Calculated properties

a parallel bilayer of GaSe midway between AbbA BccB and AbbA CaaC stacking (under a vertical pressure of 4 GPa, sites lettered from the bottom, anions in capitals) was studied in optB86b-vdW (remark: not checked against measurements; sensitive to the choice of valence shells), where its enthalpy (energy) relative to the AbbA BccB stacking equals 49.75 meV per unit cell and its interlayer spacing d (between the facing atomic planes) equals 2.864 Å.